Computed values

| formula | space group | system | theory | remark | WF [eV] |
|---|---|---|---|---|---|
| Mo | Im-3m, #229 | crystal surface cut parallel to the (5 5 -2) plane, unreconstructed (110) vicinal | PBEsol | not checked against measurements | 4.22 |